P-AuBr, -4.5% uniaxial strain along [100], other dimensions held by PBE+D3(BJ) -> average distance from each atom to its closest neighbor 2.492 Å, shortest Br–X distance (X in the first shell) 2.492 Å, longest center-to-vertex distance in the Br coordination polyhedron 2.492 Å
LiIr in P-6m2 by PBE -> N(E) within ~0.2 eV of EF 0.667 states/eV per atom